With r2SCAN, we obtain for Mg solute in hexagonal NbSi2 in P6222, hexagonal (rich limits set by the pure elements or spontaneous vacancies, ignoring other compounds) (remark: this method missed its lab check) an equilibrium activation energy of diffusion by Si vacancies, from its most stable site (Nb-rich) of 2.45 eV and an equilibrium activation energy of diffusion by Si vacancies, from its most stable site (Si-rich) of 3.25 eV.
Calculations on Ca solute in orthorhombic SiTi in Pnma, orthorhombic (rich limits set by the pure elements or spontaneous vacancies, ignoring other compounds) with PBEsol on r²SCAN geometries (remark: the same calculation in r2SCAN missed its lab check; this route is in doubt) yield an equilibrium activation energy of diffusion by Si vacancies, from its most stable site (Ti-rich) of 3.40 eV and an equilibrium activation energy of diffusion by Si vacancies, from its most stable site (Si-rich) of 8.53 eV.